| crystal | method | energy above the ground-state hull [meV per atom] | ρ_calc [g/cm^3] | experiment |
|---|---|---|---|---|
| ilmenite-type NaMnCl₃ | r²SCAN+U | 5 | 2.61 | density = 2.62 g/cm³ (ilmenite type, 293 K, immersion in toluene) |